Compound & Space group & System & Theory & Result \\
\hline
RbScTe$_{2}$ & R$\bar{3}$m & - & HSE06 & computed min. direct gap 2.285 eV; harmonic mean of the directional hole effective masses 0.308 m_e \\
PbI$_{2}$ & - & nanosheet, strained -0.5% along both in-plane axes & WC & computed min. direct gap 2.806 eV \\
ordered Hg$_{0.5}$Zn$_{0.5}$O & R$\bar{3}$m & -2.4% biaxial strain in (10$\bar{1}$0), no Poisson relaxation & PBEsol & computed min. direct gap 0.924 eV \\
C3H3BrN2O3 & P21/m & +1% biaxial strain in the (001) plane, other dimensions held & HISS & computed min. direct gap 4.728 eV \\